Computed values

Compound, Space group, System, Theory, Remark, Result
single Ru atom inserted into an amorphous SiCN:H network with 39 at.% H, -, mean over the most stable site of each cell, PBEsol on r2SCAN geometries, not checked against measurements; the glass is a bond-switching model, E(+1/+2) - E_VBM 0.56 eV; E(0/+1) - E_VBM 0.62 eV
rutile TiO2, P42/mnm, "Al on Ti's site next to a vacancy of O, charge +2, spin 1/2, about C1 symmetry", PBEsol on HSE06 geometries, -, N↑ − N↓ summed over all Al atoms -0.01 electrons; N↑ − N↓ summed over all O atoms 1.07 electrons; N↑ − N↓ summed over all Ti atoms -0.07 electrons
aqueous-phase scission of the molybdenum–oxygen bond in MoO₂(OH)-OMoO₂OH (a molecular model for MoO₃) by HBr, -, "pathway with the new ligand coordinating to the metal first, 3 additional explicit waters, preformed etchant complex at 1 mol/L", PBE0-D3(BJ)/SMD//B3LYP-D4, "this method missed its lab check; includes the metal's uptake of water; the metal may hold too few waters; forms with a further bridge, which can be much lower, were left out", "ΔGRC relative to isolated reactants (T = 25 °C) -8.4 kJ/mol; ΔG_TS1 relative to the sum of the isolated reactants (Mo–Br bond making, T = 25 °C) 17.3 kJ/mol; G(intermediate) − G(separated reactants) at 25 °C (bond intact, new non-aqua ligand on the metal) 12.8 kJ/mol; Gibbs free energy of the product complex relative to the separated reactants at 25 °C 12.9 kJ/mol"
reaction [CH3][N]1[Si]2[N]([CH3])[C]12[CH3]* → cyclo[C(CH3)N(CH3)SiN(CH3)]* on Ru(10-11), -, -, harmonic transition-state theory on r2SCAN+rVV10//rev-vdW-DF2, "the same calculation in rev-vdW-DF2 missed its lab check on barriers; the barrier may be far too high, as the path may not begin at the reactant's lowest pose; further bonds break past the saddle", base-10 logarithm of the reverse reaction rate constant in s⁻¹ at 300 °C 7.9